DFT results

When a neutral S vacancy (next to 1 Ta and 2 Zr) in TaZrS4 (P2/m) (24-atom cell) is calculated with HSE06+D3(BJ), the density of electronic states g(E) within roughly 0.4 eV on either side of the Fermi level is 0.280 states/eV per atom.